First-principles data

* ordered Zr0.5Ti0.5Sn (Pmn2_1): DFT-PBEsol average DOS within approximately ±0.4 eV of the Fermi level 0.533 states/eV per atom
* hP12-WB2 (P63/mmc), neutral B vacancy (site 1 of 3), 48-atom cell, B-rich: PET-MAD-S 1.6 (machine-learned potential) energy of formation 2.58 eV
* PtCdPb (P4/nmm): DFT-PBE atomic volume 24.3 Å³ per atom
* Bi2Sb2Se3Te3, Br_Te center (site 2 of 3) in a sheet, 1 of 6 replaced: SevenNet-0+D3(BJ) (machine-learned potential) energy of substitution -0.93 eV
* Ta2NbGe6(001) surface (C222), 13.6 Å slab: DFT-PBE specific surface energy 1.76 J/m2
* Fe2CoPd(110) surface (P4/mmm), 3.8 Å slab: DFT-PBEsol specific surface energy 2.32 J/m2
* Li2Mg(100) surface (Cmcm), 4.9 Å slab: SevenNet-l3i5 (machine-learned potential) specific surface energy 0.40 J/m2
* PdAu2(001) surface (I4/mmm), 18.1 Å slab: DFT-r2SCAN specific surface energy 1.17 J/m2